Relaxed structures from a DFT study of Al on Si's site next to O on C's site in SiC (P63mc); 4H polytype, on the Si site with 4 C at 1.88 to 1.89 Å and the C site with 4 Si at 1.88 to 1.90 Å

They can include metastable forms, forms that only their symmetry keeps from distorting, and reference structures, such as a clean host or a free molecule. Many lattices were held, and may come from another functional. Learned potentials proposed many of the starting structures, and made any amorphous part.

A supercell with the defect (1 Al, 79 C, 1 O and 79 Si atoms, charge -1), relaxed in r2SCAN:
160
Lattice="-6.1558 10.6622 0 7.6948 -2.6655 -10.0772 -12.3116 -5.3311 0" pbc="T T T"
Si 0.001 0.017 -10.07
Si -7.738 2.67 -10.076
Si 1.571 2.659 -10.069
Si -1.465 2.724 -9.968
C -6.156 -5.334 -8.19
C -3.082 -5.328 -8.189
C -7.683 -2.663 -8.192
C -4.612 -2.659 -8.192
C -1.538 -2.661 -8.187
C 1.545 -2.677 -8.19
C 4.617 -2.683 -8.199
C -9.227 -0.001 -8.187
C -6.148 0.011 -8.2
C -3.072 0.013 -8.192
C 0.014 -0.007 -8.179
C 3.082 -0.006 -8.194
C -10.773 2.663 -8.187
C -7.701 2.671 -8.187
C -4.591 2.692 -8.246
C 1.561 2.658 -8.177
C -6.161 5.331 -8.188
C 0.004 5.322 -8.185
C -1.471 2.637 -8.083
C -3.072 5.3 -8.121
Si -4.617 -6.223 -7.562
Si -6.151 -3.553 -7.565
Si -3.075 -3.55 -7.559
Si 0.004 -3.556 -7.562
Si -7.688 -0.885 -7.562
Si -4.61 -0.877 -7.567
Si -1.532 -0.882 -7.558
Si 1.544 -0.905 -7.561
Si 4.611 -0.906 -7.576
Si -9.234 1.775 -7.555
Si -6.145 1.793 -7.581
Si -3.051 1.794 -7.564
Si 3.091 1.772 -7.558
Si 1.542 4.437 -7.556
Si -7.698 4.451 -7.555
Si -4.607 4.456 -7.554
Si -3.076 7.073 -7.568
Si -0.002 7.097 -7.561
Si 0.034 1.759 -7.521
Si -1.539 4.429 -7.536
C -7.711 -6.233 -5.687
C -9.227 -3.56 -5.663
C -6.156 -3.554 -5.674
C -3.081 -3.549 -5.664
C -10.768 -0.892 -5.656
C -7.692 -0.886 -5.667
C -4.62 -0.878 -5.675
C -1.54 -0.887 -5.663
C 1.536 -0.899 -5.665
C -12.311 1.774 -5.661
C -9.234 1.777 -5.661
C -6.154 1.788 -5.678
C -3.08 1.783 -5.665
C -10.777 4.442 -5.666
C -4.629 4.435 -5.654
C -7.709 4.452 -5.65
C -6.156 7.104 -5.665
C -3.08 7.104 -5.661
C 0.026 1.761 -5.628
C -1.526 4.439 -5.637
Si -6.181 -5.344 -5.083
Si -4.62 -2.651 -5.054
Si -10.762 -2.671 -5.026
Si -7.694 -2.666 -5.042
Si -1.534 -2.667 -5.04
Si -12.307 -0.003 -5.031
Si -9.232 0 -5.036
Si -6.156 0.009 -5.045
Si -3.078 0.006 -5.044
Si 0.005 -0.009 -5.027
Si 3.07 -0.008 -5.048
Si -10.772 2.665 -5.039
Si -7.697 2.673 -5.036
Si -4.616 2.667 -5.035
Si -1.527 2.66 -5.036
Si -9.25 5.343 -5.025
Si -6.159 5.33 -5.031
Si -3.077 5.325 -5.042
Si -4.615 7.989 -5.039
Si -1.546 7.988 -5.047
C -9.256 -5.336 -3.16
C -7.703 -2.665 -3.158
C -4.628 -2.645 -3.17
C -6.164 0.012 -3.161
C -3.083 0 -3.161
C -13.859 2.662 -3.155
C -12.366 5.31 -3.215
C -7.69 7.989 -3.16
C -10.772 -2.663 -3.14
C -12.307 0.003 -3.143
C -9.233 0.005 -3.147
C -0.008 -0.011 -3.142
C -10.772 2.67 -3.15
C -7.703 2.68 -3.147
C -4.619 2.663 -3.147
C -1.539 2.66 -3.145
C -6.165 5.331 -3.145
C -3.08 5.326 -3.148
C -9.279 5.358 -3.104
C -4.62 7.99 -3.149
Si -10.877 6.242 -2.639
Si -10.788 -4.444 -2.517
Si -7.728 -4.44 -2.532
Si -12.314 -1.777 -2.515
Si -9.237 -1.772 -2.511
Si -6.176 -1.762 -2.5
Si -3.064 -1.778 -2.522
Si -13.852 0.886 -2.521
Si -10.77 0.894 -2.513
Si -7.696 0.9 -2.51
Si -4.62 0.883 -2.519
Si -1.545 0.882 -2.515
Si -3.078 3.55 -2.518
Si -15.397 3.552 -2.521
Si -12.32 3.55 -2.547
Si -9.242 3.571 -2.489
Si -6.157 3.556 -2.513
Si -7.696 6.226 -2.491
Si -4.617 6.215 -2.512
Si -6.156 8.877 -2.51
O -11.395 6.401 -1.019
C -12.3 3.583 -0.651
C -9.16 8.888 -0.672
C -10.801 -4.435 -0.624
C -12.318 -1.768 -0.622
C -9.258 -1.764 -0.62
C -6.217 -1.746 -0.643
C -13.835 0.9 -0.627
C -10.769 0.91 -0.621
C -7.694 0.907 -0.618
C -4.615 0.877 -0.627
C -1.545 0.89 -0.621
C -15.388 3.558 -0.625
C -9.219 3.577 -0.604
C -6.144 3.551 -0.621
C -3.073 3.554 -0.623
C -13.935 6.223 -0.632
C -7.604 6.225 -0.614
C -4.584 6.216 -0.619
C -6.131 8.885 -0.618
Si -12.405 5.34 -0.056
Si -10.784 -2.658 -0.002
Si -7.706 -2.643 -0.011
Si -15.371 0.002 -0.003
Si -12.302 0.011 -0.003
Si -9.231 0.015 0
Si -6.164 -0.017 -0.009
Si -3.079 -0.036 -0.018
Si -0.012 -0.004 -0.001
Si -16.918 2.66 0
Si -13.845 2.679 -0.01
Si -10.754 2.697 -0.002
Si -4.613 2.653 -0.005
Si -1.54 2.663 -0.003
Al -10.742 7.9 -0.027
Si -7.68 7.994 -0.008
